First-principles data

We ran HSE06 on Mo2InCsO8 (space group #164) (uniaxial strain ∥ [11-20]: +1.2%) and found that its cell volume per atom is 21 Å^3/atom.
When FePd4 (space group I4/m) (spins 120° spiral) is calculated with LDA, the total magnetic moment per atom is 0.0 μ_B/atom.
When BeCd3S3Se (space group #123) is calculated with MS2, the D(E) averaged from about 0.2 eV below to about 0.2 eV above EF is 0.084 states/eV per atom.
When CdZn3S3Se (space group P3m1) is calculated with Stillinger-Weber (force field), the stiffness matrix element C44 is 27.71 GPa, the ν_VRH is 0.326, the longitudinal wave velocity of the polycrystalline aggregate is 5.175 km s⁻¹, the transverse acoustic velocity vT in polycrystalline form is 2.629 km s⁻¹ and the θD from the mean sound velocity is 314.9 K.
We ran PET-OMAD-S (machine-learned potential) on ordered PtS1.5Te0.5 (space group #2) (remark: doubtful: it includes the strain energy of another functional's geometry) and found that its enthalpy of formation is -0.4 eV atom⁻¹.
When Al2InVCa2S8 (space group #111) is calculated with r2SCAN (remark: doubtful), the hole effective mass (harmonic mean over directions) is 1.543 m0.
When VZrHfTe6 (space group #8) (ferromagnetic (010) planes stacked antiferromagnetically) is calculated with HSEsol, the total magnetic moment per atom is 0.0 μ_B/atom.
We ran LAK on PbMg2Se2Te (space group #36) (remark: doubtful: it includes the strain energy of another functional's geometry) and found that its enthalpy of formation is -1.0 eV atom⁻¹.
We ran CHGNet 0.3.0 (machine-learned potential) on Ti2V2O7 (space group #227) and found that its softest optical mode frequency at q = 0 (negative if unstable) is -217.2 1/cm.
When Sc4ZrTaCo6 (space group I4/mmm) is calculated with PBEsol, the enthalpy of formation is -0.3 eV atom⁻¹.
We ran PBEsol on CeSF (space group #129) and found that its total magnetic moment per atom is 0.3 μ_B/atom.
When ordered In0.5Al0.5P0.25Sb0.75 (space group #115) is calculated with PBEsol, the stiffness matrix element C13 is 40.84 GPa, the stiffness matrix element C33 is 78.28 GPa, the stiffness matrix element C44 is 34.30 GPa, the ν_VRH is 0.283, the empirically estimated Vickers hardness is 4.068 GPa and the longitudinal wave velocity of the polycrystalline aggregate is 4.319 km s⁻¹.
When Hf2ZrVO8 (space group Pmm2) is calculated with PBEsol, the enthalpy of formation is -3.1 eV atom⁻¹.
When PdMo5TiTa (space group #71) is calculated with PET-OMat-S (machine-learned potential), the softest optical mode frequency at q = 0 (negative if unstable) is 44.63 1/cm.
We ran r2SCAN on Sn5RhU (space group #123) and found that its cell volume per atom is 24 Å^3/atom.
When TiAlCu3 (space group R-3m) (R-3m order with 57% unlike pairs) is calculated with SevenNet-0 (machine-learned potential) (remark: doubtful: a label or description may not fit the structure that was computed), the total energy with respect to the R3m configuration with 57% unlike-atom pairs is 7.763 meV atom⁻¹.